Within LAK on r2SCAN geometries, a Zn atom (neighbours O at 1.95, 1.95 and 2.05 Å; H at 1.75 Å; nearest metal Zn at 2.86 Å; 1.75 Å from the defect) at interstitial H (charge -1; as H on metal; nearest metals Zn at 1.7 Å, Zn at 1.8 Å, Zn at 1.9 Å, Zn at 2.6 Å and Zn at 3.3 Å) in amorphous Ga-Zn oxide (Ga:Zn = 1:2) (remark: such values missed their lab check; a learned potential made the glass; usually not the lowest form at this charge) is found to have a ⁶⁷Zn NMR quadrupolar coupling parameter C_Q of -21.5 MHz and a quadrupolar asymmetry parameter η_Q of 0.10.
Within r2SCAN+rVV10, an adsorbed Ni3 cluster on the basal plane of monolayer 1T-PtSe2 (remark: this method missed its lab check; reactions weren't searched for, so a lower one may exist) is found to have a relative energy of the surface-bond-cleaving geometry versus the lowest-lying intact geometry of -2.65 eV.
The band of the Si-O stretch of OH bonded to Hf and Si (one mode per cell) at the reacting site after the step Hf-O-H* + ZnEt2 → Hf-O-ZnEt* + C2H6 (earlier: HfCl4 binds at O-H and loses Cl as HCl, then H2O replaces the grafted group's Cl with OH, releasing HCl (three times)) on OH-terminated α-cristobalite SiO2(101) with 4.9 single Si-OH groups per nm² (slab model with a cell area of 1.6 nm²) was studied in r2SCAN+rVV10 (remark: the product may have lower forms), where its d_avg of the bonds involved in the stretching mode equals 1.669 Å and its Cartesian interatomic force constant along the bond equals 19.7 eV/Å².
A complex of an interstitial hydrogen atom and an interstitial hydrogen atom in cubic AlAs (charge 0, nearly D2d symmetry, local vibrational mode: the 2nd highest of 3, mainly a rattling of the whole H2 molecule, 2-fold degenerate) was studied in r²SCAN, where its fraction of the mode's kinetic energy on the other of the two defect H atoms equals 0.49 and its mode kinetic energy fraction on one of the two defect H atoms equals 0.49.
the gas-phase ligand exchange Mo((CH3)3CN)2(N(CH3)2)2 + SiH2Cl2 → Mo((CH3)3CN)2(N(CH3)2)Cl + SiH2ClN(CH3)2 was studied in PW6B95-D3(BJ)//ωB97X-D3(BJ) (remark: not checked against measurements), where its enthalpy of reaction at 298 K equals -57.9 kJ mol⁻¹.
the surface reaction SiH2Cl2* → SiHCl2* + H* on nickel-terminated δ-Ni2Si(100) (axes b < a < c) precovered with 13.4 silicon atoms/nm² (periodic surface cell of 1.05 square nanometres) was studied in RPBE//rev-vdW-DF2 (remark: the surface itself rearranges; the reactant is unbound in this method, so this means little), where its E_a from the adsorbed reactant equals 0.67 eV.
Within r²SCAN, a complex of a germanium-on-aluminum substitution and a lanthanum-on-aluminum substitution in α-Al2O3 (#167) (charge +1, atom: O with 3 Al at 1.88 to 2.00 Å and 1 Ge at 1.89 Å, 1.9 Å from the defect) is found to have a QTAIM atomic charge of O in the ground state of -1.55 e and a Bader charge difference Δq of O (defective minus pristine crystal) of 0.13 e.
Y migration by the vacancy mechanism in Ru2Al3 (I4/mmm) (on Al's site, paired with a vacancy of Al) was studied in r²SCAN (remark: not checked against measurements; an upper bound; activation energies built on it missed their lab check), where its migration barrier within the (001) plane equals 1.83 eV, its upper bound on the barrier to 3D long-range migration, E_m equals 4.00 eV and its maximum saddle-point energy of the dopant-moving jumps, with the lowest dopant–vacancy pair as zero equals 0.33 eV.
Within HSE, missing N atom near the interface of a Si3N4 film on Si(001) (0.5 Å into the Si from interface 2, Si coordination 3) (remark: one site in one model; the carrier is trapped on other atoms nearby; its rebonding leaves an atom further out short of a bond) is found to have a largest atomic Hirshfeld spin population, on Si, charge state 0 of 0.46 μB.
An O atom (neighbours Zn at 1.98 Å (which has 4 O), Zn at 2.02 Å (4 O), In at 2.18 Å (5 O), In at 2.34 Å (5 O); 2.62 Å from the defect) at an O vacancy holding one H (charge +1; as H on metal; the missing O was bonded to 2 In and 1 Zn; nearest metals Zn at 2.0 Å, In at 2.1 Å, In at 2.5 Å, Zn at 2.8 Å and Zn at 3.2 Å) in a-In-Zn-O (cation ratio In:Zn = 1:5) was studied in LAK ΔSCF on r2SCAN geometries (remark: not checked against measurements; a learned potential made the glass; without the cell's charged background, about 0.2 eV higher per unit of positive charge), where its O 1s core-level binding energy shift relative to the O average in the defect-free film equals -0.14 eV.
Within HSE06 on r2SCAN geometries, Sn-substituted AlSb (F-43m, Al-site dopant fraction 6.25%, dopant concentration 1.1×10²¹ cm⁻³) (periodically repeated neutral impurity, at the pure host's r2SCAN+rVV10 lattice constants, SOC not included) (remark: not checked against measurements; unreliable, as the coarse k-mesh may polarize the carriers falsely; its carriers are neither clearly free nor bound) is found to have a magnetic moment per dopant atom of 0.90 μB, a spin magnetic moment at the Sn site of 0.10 μB and a magnetic moment μ_NN on the neighbors of Sn of 0.24 μB.
A complex of a nitrogen-on-carbon substitution and an interstitial nitrogen atom in 4H-SiC (#186) (cubic-like C lattice site (k), N↑ − N↓ = 1 at charge +1 and 0 at charge 0 (moments in μB), local-minimum but not lowest-energy structure at charge 0) was studied in r²SCAN (remark: it has rearranged away from the named sites; the carrier changes its orbital on the way; such barriers missed their lab check, and real ones can be far lower), where its Marcus barrier height for hole trapping at the defect with charge 0 equals 0.01 eV.
Within HSE, F on O's site next to F on O's site in rutile TiO2 (P42/mnm) (charge +1, spin 1/2, about C1 symmetry, nucleus: O with 3 Ti at 1.86 to 2.04 Å, 2.04 Å from the atom with the most spin) (remark: this charge is never the stable one) is found to have an isotropic hyperfine interaction with the oxygen-17 nucleus of 5.59 MHz, an electron–nuclear dipolar coupling constant T for ¹⁷O (A∥ = A_iso + 2T) of -2.45 MHz, a local spin population from Voronoi analysis of 0.015 electrons, a N_s↑ − N_s↓ in the atom's PAW sphere of -0.001 electrons and a p-projected spin magnetization within the atom's PAW sphere of -0.007 electrons.
Within HSE, a complex of the indium vacancy and the oxygen vacancy in bixbyite In2O3 (#206) (at the In site with 6 O neighbors (average distance 2.19 Å), spin moment 1 μB in the 0 charge state and 0 μB in the -1 charge state) (remark: one charge is never the lowest (negative U); the host also self-traps holes; such barriers missed their lab check, and real ones can be far lower) is found to have a Marcus barrier height for hole trapping at the defect with charge -1 of 0.02 eV.
An O atom (bonded to 3 In and 1 Ga; 3.97 Å from the defect) at interstitial H (charge -1; as a hydroxyl; nearest metals In at 2.6 Å, Zn at 2.6 Å, In at 2.7 Å, Ga at 2.8 Å and Ga at 3.0 Å) in amorphous In-Ga-Zn oxide (In:Ga:Zn = 3:2:1) was studied in r²SCAN (remark: not checked against measurements; a learned potential made the glass; it may ionize in a larger cell; metals trap two of the electrons, and in HSE06 such forms are almost never as stable as charge +1; without the cell's charged background, about 0.2 eV higher per unit of positive charge; with the core hole its sign may differ), where its O 1s binding energy shift in the initial-state approximation, relative to the O mean in the pristine film equals 0.52 eV and its defect-induced initial-state shift in the O 1s binding energy of the same atom equals -0.01 eV.
the reactant complex of the gas-phase abstraction Rh(MeCp)(chd) + H → Rh(cyclo[CH2CHCHCHCHCH])(MeCp) + H2 (doublet; chd: 1,3-cyclohexadiene) was studied in ωB97M-V//ωB97X-D3(BJ) (remark: not checked against measurements), where its enthalpy change from the free reactants at 298 K equals -115.4 kJ mol⁻¹.
Within TASK, an O vacancy with added H near the interface of amorphous Al2O3 on SnO(001) (2.7 Å into the SnO from interface 1) (remark: one site in one model; one charge is only metastable; the passivant doesn't stay bonded at the defect; includes a wider rearrangement of the stack; an unsure charge correction; the same calculation in HSE06 missed its lab check) is found to have a thermodynamic charge transition level ε(+2/+1) referenced to the SnO valence band maximum of 0.66 eV and a thermodynamic charge transition level ε(+1/0) referenced to the SnO valence band maximum of 2.43 eV.
Within HSE06 on r2SCAN geometries, a Zn atom (bonded to 5 O at 2.00 to 2.17 Å) in a-In-Zn-O (cation ratio In:Zn = 1:1) (melt-quench model no. 6, without defects) (remark: such values missed their lab check; a learned potential made the glass; the sign means little, as η is near 1) is found to have a ⁶⁷Zn NMR quadrupolar coupling parameter C_Q of -17.0 MHz.
A free-standing (100) nanofilm (thickness 1.28 nm) of orthorhombic NiSi (#62) (20-atomic-layer slab, Si-terminated on both sides, unrelaxed spacing of 0.87 Å to the subsurface Ni layer, ordered F adlayer (5.4 atoms/nm²) on the top surface, T = 300 K, transport along [010], projected onto atomic spheres) was studied in r²SCAN, where its ballistic conductance projected onto layer 18 from the top (Ni), normalised to the total equals 9.0 %, its ballistic conductance projected onto layer 19 from the top (Ni), normalised to the total equals 12.5 % and its ballistic conductance projected onto layer 20 from the top (Si), normalised to the total equals 3.0 %.
an excess Rh atom in non-crystalline Nb2O5 (q = 0, cell-to-cell mean) was studied in PBEsol on r2SCAN geometries (remark: not checked against measurements; a learned potential made the glass), where its activation barrier for moving 10 Å from the ground-state site equals 1.17 eV.
An In atom (bonded to 5 O at 2.09 to 2.17 Å) (the lower in coupling of 2 such) in In-Ga-Zn oxide (amorphous, 3:1:1 metal atomic ratio) (melt-quench model no. 8, without defects) was studied in HSE06 on r2SCAN geometries (remark: such values missed their lab check, which had only other elements; a learned potential made the glass), where its C_Q (e²qQ/h) of ¹¹⁵In equals 149 MHz.
Within r2SCAN ΔSCF on r2SCAN+rVV10 geometries, a C atom (in a molecule with no bond to the surface; bonded to H and 2 C; one of 5 alike) of intact adsorbed benzaldehyde on Si(100)-(2×1) with every dimer capped by one OH and one H, the OH groups aligned on one side of the row (adsorption density 0.85 nm⁻²) (remark: not checked against measurements; the surface is metastable, as it has a lower form; at best metastable, as a reacted form is lower) is found to have an initial-state part of the C 1s shift (relative to C bonded to H and 2 C in gaseous benzaldehyde, a mean over 5 such atoms) of 0.49 eV.
Within HSE06 on r2SCAN geometries, a Ga atom (bonded to 4 O; 2.65 Å from the defect) at interstitial H (charge -1; as a hydroxyl; nearest metals Zn at 2.4 Å, Ga at 2.4 Å, Zn at 2.5 Å, Zn at 2.6 Å and Ga at 2.6 Å) in In-Ga-Zn oxide (amorphous, 1:3:6 metal atomic ratio) (remark: such values missed their lab check; a learned potential made the glass; metals trap two of the electrons, and in HSE06 such forms are almost never as stable as charge +1; includes a lasting rearrangement of the glass) is found to have a gallium-71 quadrupolar coupling C_Q of 17.5 MHz.
a zero-bias junction of FE Hf0.5Zr0.5O2(001) (Pca2_1) with Ti-terminated TiN(111) on both sides (8 cation planes thick, ordered alloy, rock-salt TiN strained to fit the film, abrupt single-domain model, polarization counted from cubic fluorite, with 1 O removed for each outermost cation at its top interface, polarized toward the top interface) was studied in RPBE on r2SCAN+rVV10 geometries (remark: not checked against measurements; a band edge is near the Fermi level in r2SCAN+rVV10, so carriers may spill into the film), where its normal component of the electric field within the film (negative if directed against the polarisation) equals -3.7 MV/cm.
Within PBEsol on rescaled r2SCAN geometries, an isolated [0001] nanowire with a diameter of 0.82 nm, made of hexagonal Al3Ir (#194) (periodic Al20Ir7 cell of 27 atoms, current parallel to the wire, at 300 K) (remark: not checked against measurements; partly reconstructed from the ideal cut) is found to have a ballistic conductance at E − E_F = -0.2 eV of 1.45 G₀, a ballistic conductance at E − E_F = -0.1 eV of 2.51 G₀, a ballistic conductance at E − E_F = +0.1 eV of 2.77 G₀ and a ballistic conductance at E − E_F = +0.2 eV of 3.04 G₀.
A Ga atom (bonded to 5 O; 3.78 Å from the defect) at an O vacancy (charge 0; the missing O was bonded to 1 In and 2 Ga; nearest metals In at 1.4 Å, Ga at 1.5 Å, Ga at 2.5 Å, In at 3.4 Å and Ga at 3.6 Å) in a-In-Ga-O (cation ratio In:Ga = 1:5) was studied in LAK on r2SCAN geometries (remark: such values missed their lab check; a learned potential made the glass; the sign means little, as η is near 1), where its gallium-71 quadrupolar coupling C_Q equals -5.7 MHz.
the association complex formed by MoH2Cl3 and AlH3 in the gas phase before they exchange ligands to yield MoH3Cl2 and AlH2Cl (doublet spin state) was studied in ωB97X-D3(BJ), where its molybdenum–chlorine distance for the bond that the reaction cleaves equals 2.27 Å, its Mayer bond index of the Mo-Cl bond that the reaction cleaves equals 1.12, its aluminum–hydrogen distance for the bond that the reaction cleaves equals 1.81 Å, its Mayer bond index of the Al-H bond that the reaction cleaves equals 0.31, its molybdenum–hydrogen distance for the bond that the reaction forms equals 1.73 Å and its MBO of the Mo–H bond that forms in the reaction equals 0.62.
a tetragonal P4mm KNbO3(001) slab between two Ru-terminated RuAl(001) contacts held at the same potential (16 cation planes, lower termination NbO2, upper termination KO, CsCl-structured RuAl electrodes epitaxially strained to the film, no intermixing, single domain, P away from the lower interface) was studied in r2SCAN+rVV10 (remark: not checked against measurements; the electrode is strained by up to 5.8%; carriers spilled into the film in r2SCAN+rVV10, so barriers and fields reflect a pinned band edge, not the interface), where its zero-field P_⊥ of the film-center structure equals 26.7 μC/cm2.
Within r2SCAN+rVV10, a shorted capacitor of tetragonal (P42/nmc) ZrO2 (100) between RuAl(110) electrodes (8 cation planes thick, clamped to the polar phase's lattice, pseudocubic indices, fourfold axis in the plane along the polar phase's long axis, CsCl-type RuAl strained to fit the film, abrupt single-domain model, at the wider of its two interfaces) (remark: not checked against measurements) is found to have an areal number density of film Zr to electrode Ru contacts of 13.8 per nm², a length of the shortest contact between zirconium in the film and ruthenium in the electrode of 2.69 Å, a mean separation of film Zr and electrode Ru atoms in contact across the interface of 3.12 Å, an areal number density of film Zr to electrode Al contacts of 11.3 per nm², a length of the shortest contact between zirconium in the film and aluminum in the electrode of 2.90 Å and a mean separation of film Zr and electrode Al atoms in contact across the interface of 3.14 Å.
Within HSE06-D3(BJ) on r2SCAN+rVV10 geometries, single F atom on free-standing 1L h-BN with a 21.8° 5–7 tilt grain boundary and N–N bonds (lower-side approach, landing configuration, relaxed defect asymmetric between its two faces, one called upper) (remark: the gap may be that of the cell's other boundary) is found to have a computed Γ–Γ electronic gap with 96 membrane atoms per supercell of 1.85 eV.
Within r2SCAN+rVV10, a free-standing wurtzite (P6_3mc) AlN(0001) slab with 7 cation layers (2×2 slab, 3 OH⁻ on the positive face and 3 H⁺ on the negative face, 1 In on the Al sublattice of the middle layers per 33 Å² cell) (remark: not checked against measurements; sensitive to the arrangement of H; its sign can depend on which middle layer the dopants took) is found to have a vacuum-level offset of the doped film minus that of the undoped film (positively polarized surface relative to negatively polarized surface) of -0.24 eV.
the third transition state in the aqueous cleavage of the Si-N bond of Si(OSiH3)2(NH2)-NHSiH3 (a cluster model of silicon oxynitride) by HO2⁻ (keeping its O-O bond) (3 further explicit waters, etchant at 1 mol/L, associative path; at this point: Si-N breaks) was studied in ωB97M-V/SMD//B3LYP-D4, where its Wiberg index of the scissile Si–N bond to the leaving group equals 0.16, its net atomic charge of the silicon centre from intrinsic atomic orbitals equals 1.82 e and its IAO partial charge of the leaving nitrogen atom equals -1.02 e.